{"compound": "α-cristobalite SiO2(101) with 4.9 single silanols per nm²", "system": "surface Si atom (bonded to 3 O, and to O of the adsorbate; 1.8 Å below the adsorbate-free surface's top heavy atom) beside reacted HCHO (turned into CH3O2 (with OH from the slab, on Si)), coverage 0.61 per nm²", "method": "HSE06 ΔSCF on r2SCAN+rVV10 geometries", "remark": "its lab check passed, but had no case like this; other products may be lower", "core-level Si 2p3/2 binding energy (from the vacuum level of the adsorbate-free surface, calibrated to one measured line) [eV]": 108.60, "core-level Si 2p3/2 binding-energy shift (relative to the substrate's own line) [eV]": -0.09}
{"compound": "p(2×2) asymmetric-dimer reconstruction of clean Si(100)", "system": "surface Si atom (bonded to 3 Si, and to Br of the adsorbate; 0.3 Å below the adsorbate-free surface's top heavy atom) beside reacted SiBr4 (split into Br3Si (on Si) and Br (on Si)), surface coverage 0.85 nm⁻²", "method": "r2SCAN ΔSCF on r2SCAN+rVV10 geometries", "remark": "its lab check passed, but had no case like this; other products may be lower", "core-level Si 2p3/2 binding energy (from the vacuum level of the adsorbate-free surface, calibrated to one measured line) [eV]": 105.03, "core-level Si 2p3/2 binding-energy shift (relative to the substrate's own line) [eV]": 0.79, "initial-state part of the Si 2p3/2 shift (relative to the substrate's own line) [eV]": 0.63, "final-state (screening) part of the Si 2p3/2 shift (relative to the substrate's own line) [eV]": 0.16}
{"compound": "bare CoSi2(111), ending in a Si-Co-Si trilayer", "system": "surface Si atom (bonded to 3 Co and Si, and to N of the adsorbate; 0.1 Å above the adsorbate-free surface's top heavy atom) beside reacted SiH(NMe2)3 (split into C6H18N3Si (on Co and Si) and H (on Co)), coverage 0.91 per nm²", "method": "r2SCAN ΔSCF on r2SCAN+rVV10 geometries", "remark": "its lab check passed, but had no case like this; other products may be lower", "core-level Si 2p3/2 binding energy (from the Fermi level, calibrated to one measured line) [eV]": 99.58, "core-level Si 2p3/2 binding-energy shift (relative to the substrate's own line) [eV]": 0.19, "initial-state part of the Si 2p3/2 shift (relative to the substrate's own line) [eV]": 0.22, "final-state (screening) part of the Si 2p3/2 shift (relative to the substrate's own line) [eV]": -0.03}